vitreous InGaZnO4, reaction In-O + HCl → In-Cl + H-O of one molecule with one In-O bond, typical site, 2.09 Å In–O bond between the attacked In (bonded to 5 O) and the leaving O (bonded to 1 Ga, 1 Zn and 1 In, at 102° and 137° to the bond) | r2SCAN+rVV10 (remark: a learned potential made the glass; other bonds change too; the molecule falls apart with no barrier; the attacked bond doesn't fully break) | reaction-energy zero-point correction ΔZPE (free gas and pristine glass as reference): 0.16 eV
chlorine-passivated Si(100)-2×1 surface with one chlorine atom on each dimer atom, etch step ClF3(g) → ClF (near the surface, with no covalent bond to it) + F (held as an anion, near the surface but with no covalent bond to it) + F (on the site's own Si), with the surface's Si-Si parted (the first reaction of ClF3 near the Si-Si dimer bond of (*Si)2(*SiCl)SiCl), cell area 1.18 nm² | r2SCAN+rVV10 (remark: the path was followed in a higher electronic state) | ZPE correction to the reaction energy (separated reactants → product): -0.04 eV